First-principles data

With ωB97M-V//ωB97X-D3(BJ), we obtain for gaseous SeI4 (name: selenium tetraiodide) an I 5p weight in the excess-electron MO of the rearranged anion of 97 % and a r_rms of the excess-electron orbital (rearranged anion) of 2.3 Å.